First-principles data

* the reaction NiCp(NO)* → Ni(cyclo[CCHCHCHCH])(NO)* + H* on Ni/Si-terminated NiSi(111) precovered with 2.6 H per nm², 1.16 nm² cell: RPBE//rev-vdW-DF2 (remark: the layer rearranges into a higher form than its reference, and a lower one may exist) activation energy from the adsorbed reactant 1.57 eV, E_a,app (from the gas-phase reactant) 1.05 eV, TS energy shift, covered minus clean surface, gas-referenced 0.45 eV
* antipolar orthorhombic (Pbca) ZrO2 co-doped with 6.25 cat.% Ge and 6.25 cat.% Sn, stress-free, one quasi-random Zr28Ge2Sn2O64 cell: PBEsol (remark: not checked against measurements) energy above the polar orthorhombic phase (Pca2_1) 19.4 meV per formula unit
* amorphous In-Ga-Zn oxide (In:Ga:Zn = 1:4:1), H atom (neighbours Ga at 1.58 Å (which has 3 O), Ga at 2.11 Å (4 O); nearest O at 2.52 and 2.59 Å) at an O vacancy holding one H (charge +1; as H on metal; the missing O was bonded to 2 Ga and 1 Zn; nearest metals Ga at 1.7 Å, Ga at 2.2 Å, Zn at 2.7 Å, Ga at 2.9 Å and Ga at 3.5 Å): r2SCAN (remark: such values missed their lab check, which had only other elements; a learned potential made the glass) electric quadrupole coupling constant C_Q of the ²H nucleus 0.080 MHz, quadrupolar asymmetry 0.09
* perovskite BaTiO3 with 6 Pb for Ba in 8 formula units, one quasi-random cell, stress-free, space group P4mm: r2SCAN+rVV10 (remark: not checked against measurements) maximum atomic displacement of O relative to its ideal position 0.04 Å
* near-interface Si dangling bond (back bonds: 2 Si, 1 O) in HfO2 on Si(001), 0.4 Å into the Si from interface 1, the upper (001) face of Si against HfO2, total charge 0, reaction: Si• + H2S → Si-SH + H: HISS + transition-state theory with a kT/h prefactor (remark: one path at one site in one model; the bonds that change differ from those named; the released atom ends up bonded, not free; not checked against measurements) common logarithm of the zero-point-corrected back-reaction rate in s⁻¹ at 125 °C 7.1, common logarithm of the zero-point-corrected back-reaction rate in s⁻¹ at 400 °C 9.7
* low-density amorphous InGaZnO4 (5.53 g/cm³), O atom (bonded to 1 In, 1 Ga and 1 Zn; 2.57 Å from the defect) at an O vacancy holding two H (charge 0; as two H on metals; the missing O was bonded to 3 In and 1 Ga; nearest metals Ga at 1.9 Å, In at 2.3 Å, In at 2.4 Å, In at 2.8 Å and Zn at 3.3 Å): LAK on r2SCAN geometries (remark: such values missed their lab check; a learned potential made the glass; includes a lasting rearrangement of the glass) ¹⁷O quadrupolar coupling constant C_Q 4.52 MHz
* bare β-Ga2O3(010), etch step (*F)(*O)2(*OH)GaF2 → the surface without it + GaF3(g) (GaF3 leaving; once the site has reacted with 3 HF), 1.37 nm² cell: HSE06-D3(BJ)//r2SCAN+rVV10 (remark: not checked against measurements; it's only for a move to another site; the saddle may be that of another motion; the surface is metastable, as it has a lower form) energy barrier 1.86 eV, backward barrier from the surface-bound products 1.12 eV
* amorphous In-Ga oxide (In:Ga = 1:5), O atom (bonded to 3 Ga; 2.73 Å from the defect) at an O vacancy holding two H (charge 0; as two H on metals; the missing O was bonded to 3 Ga; nearest metals Ga at 2.0 Å, Ga at 2.1 Å, Ga at 2.5 Å, Ga at 3.4 Å and In at 3.5 Å): HSE06 on r2SCAN geometries (remark: such values missed their lab check; a learned potential made the glass) ¹⁷O quadrupolar coupling constant C_Q 5.26 MHz
* wurtzite GaN, S_N-Sn_Ga associate, net spin 0 μB at charge +2 and 1 μB at charge +1, in a metastable form at charge +2: HISS (remark: the pair isn't bound at some charges) mass-weighted structural difference ΔQ = (Σ m_i ΔR_i²)^½ between charge states +2 and +1 3.34 amu^½ Å, largest atomic displacement between the +2 and +1 charge states 0.26 Å
* cubic Y2O3 (Ia-3), N_O-V_Y associate, charge +1, spin 1/2, on the Y site with 6 O at a mean 2.28 Å, about C1 symmetry, nucleus: Y with 6 O at 2.22 to 2.44 Å and 1 N at 2.94 Å, 2.94 Å from the atom with the most spin: r2SCAN on HSE06 geometries (remark: the isotropic part lacks core polarization) ⁸⁹Y Fermi contact coupling a_iso 1.40 MHz, axial component b of the ⁸⁹Y hyperfine tensor (where A∥ = a + 2b) -0.33 MHz
* (101) surface of α-cristobalite SiO2 with a single-silanol density of 4.9 nm⁻², etch step (*NH)SiF3 + H2O(g) → *NH2 + SiF3(OH)(g) (H2O breaking the last Si-N back bond), 1.63 nm² cell: HSE06-D3(BJ)//r2SCAN+rVV10 with a CCSD(T) cluster correction (remark: r2SCAN+rVV10 missed its lab check on barriers; the reference surface relaxed to a lower form) transition state energy E_TS referenced to the free reactants 0.91 eV
* Ge(100)-(2×1) with one OH and one H coadsorbed on each dimer in a non-alternating arrangement along the row, Si atom (in SiH4, which has no bond to the surface; bonded to 4 H) of reacted Si2H6 (split into H3OSi (with OH from the slab, on Ge) and H4Si (with no bond to the surface)), coverage 0.78 per nm²: r2SCAN+rVV10 (remark: other products may be lower) smallest bonded Si–H distance 1.48 Å, longest Si–H bond 1.49 Å, height z (z = 0 at the top heavy atom of the adsorbate-free surface) 2.0 Å